Calculated properties

Q: What does r2SCAN with HSE06's shift give for amorphous Si19As15Sb12S54 (remark: a learned potential made the glass)?
A: The refractive index at 1550 nm is 2.346.

Task: estimate the r2SCAN with HSE06's shift result for non-crystalline germanium-silicon-selenium (36 at.% Ge, 14 at.% Si and 50 at.% Se) (remark: a learned potential made the glass).
Answer: refractive index at 1550 nm 3.103

Task: estimate the r2SCAN with HSE06's shift result for non-crystalline GaInTe3 (remark: a learned potential made the glass).
Answer: refractive index at 1550 nm 3.767

Task: estimate the r2SCAN with HSE06's shift result for non-crystalline arsenic-tellurium-selenium (31 at.% As, 5 at.% Te and 64 at.% Se) (remark: a learned potential made the glass).
Answer: refractive index at 1550 nm 2.855

Q: What does r2SCAN with HSE06's shift give for non-crystalline silver-silicon-tellurium (5 at.% Ag, 11 at.% Si and 84 at.% Te) (remark: a learned potential made the glass)?
A: The refractive index at 1550 nm is 4.387.

Task: estimate the r2SCAN with HSE06's shift result for amorphous Sb13Te82Se5 (remark: a learned potential made the glass).
Answer: refractive index at 1550 nm 4.938

Task: estimate the r2SCAN with HSE06's shift result for amorphous As9Se91 (remark: a learned potential made the glass).
Answer: refractive index at 1550 nm 2.638

Task: estimate the r2SCAN with HSE06's shift result for non-crystalline silicon-tellurium-selenium (42 at.% Si, 27 at.% Te and 31 at.% Se) (remark: a learned potential made the glass).
Answer: refractive index at 1550 nm 2.605

Q: What does r2SCAN with HSE06's shift give for non-crystalline germanium-antimony-selenium (28 at.% Ge, 18 at.% Sb and 54 at.% Se) (remark: a learned potential made the glass)?
A: The refractive index at 1550 nm is 3.370.

Q: What does r2SCAN with HSE06's shift give for non-crystalline antimony-tellurium-selenium (10 at.% Sb, 79 at.% Te and 11 at.% Se) (remark: a learned potential made the glass)?
A: The refractive index at 1550 nm is 4.959.

Task: estimate the r2SCAN with HSE06's shift result for non-crystalline silicon-tellurium (14 at.% Si and 86 at.% Te) (remark: a learned potential made the glass).
Answer: refractive index at 1550 nm 4.191

Task: estimate the r2SCAN with HSE06's shift result for non-crystalline germanium-tellurium-selenium (30 at.% Ge, 49 at.% Te and 21 at.% Se) (remark: a learned potential made the glass).
Answer: refractive index at 1550 nm 3.757